[DD-PBE0 on HSE06 geometries] m-HfO2, Lu_Hf–Sn_Hf pair, charge +1, spin 1, about C1 symmetry, nucleus: Lu with 7 O at 2.19 to 2.38 Å, part of the defect, 2.23 Å from the atom with the most spin: atomic spin population (Voronoi partitioning) = 0.009 electrons